At the r2SCAN+U level, monoclinic sodium iron carbonate phosphate (Na<sub>3</sub>Fe(CO<sub>3</sub>)(PO<sub>4</sub>)) [P2<sub>1</sub>/m, no. 11] shows a shear modulus of 19 GPa and a Young's modulus of 52 GPa.
According to DFT-r2SCAN, Mn5Ga3 [P4/mmm] has a density of 7.15 g/cm³, an energy above competing phases of 12 meV/atom, a cohesive energy of 3.27 eV/atom and a states at Fermi level of 0.55 per eV per atom.